Calculated properties

Ca3 Ce2 P6 Th1 (C2/m) | r2SCAN+rVV10 shifted to the HSE06 gap | long-wavelength refractive index 3.51 | high-frequency dielectric constant ε∞ 12.3 | real refractive index (589 nm) 3.51 | Δn(λ → ∞) 0.314 | double refraction for 589 nm light 0.669 | direct-transition absorption onset at α = 1 × 10⁴ cm⁻¹ 1.45 eV